Q: What does r2SCAN+D3(BJ) give for C9H9ClO3 (P21) (at 2 GPa)?
A: The volumetric change is -11.15 %.

Task: estimate the r²SCAN result for NiAg2Cu4 (R3m) (at 10 GPa).
Answer: volumetric change -5.798 %

Q: What does r2SCAN+rVV10 give for Ge2Si3C7 (Amm2) (at 1 GPa)?
A: The volumetric change is -2.502 %.

Task: estimate the r²SCAN result for Y7LuC3N (R3m) (at 4.5 GPa).
Answer: volumetric change -5.449 %